- H on the O site of an amorphous HfO2 film stacked between Ru(0001) electrodes, interface #1, 1.0 Å from the electrode's outermost atomic layer, first shell of 3 Hf and 1 Ru, 10.5×10¹³/cm²: LAK (remark: one site in one model; the defect moves or rebonds away from this site; not checked against measurements) E_f at the electrode's EF (H2 and O2 molecule references) 3.44 eV
- interstitial-type O defect in an electrode/dielectric/electrode stack of TaN(001) and amorphous HfO2 with 4.8 more O per square nanometre, 9.7 Å off the electrode's outermost plane at interface 1, located in a-HfO2, 8.0×10¹³ per cm²: r2SCAN (remark: one site in one model; includes a wider rearrangement of the stack; a lone defect's would differ; only one void was searched; not checked against measurements) formation energy with EF at the electrode Fermi level, relative to O2 molecules -3.84 eV
- F on O's site in a stack of orthorhombic Hf0.5Zr0.5O2 between TiN(111) electrodes with 5.6 more O per nm², 3.8 Å from the electrode's outer plane at interface 1, in the orthorhombic Hf0.5Zr0.5O2, at a site bonded to 2 Hf + 1 Zr, 6.3×10¹³ per cm²: r2SCAN (remark: one site in one model; not checked against measurements) E_f at the electrode's EF (F2 and O2 molecule references) 1.13 eV
- La on Al's site in a stack of amorphous Al2O3 between Ru(0001) electrodes, 2.8 Å from the electrode's outer plane at interface 1, at a site bonded to 3 O + 2 Ru, 10.5×10¹³ per cm²: LAK (remark: one site in one model; the defect moves or rebonds away from this site; includes another atom's leaving its site; far spins add noise; not checked against measurements) formation energy at the electrode's Fermi level (against double hcp La and fcc Al) -0.17 eV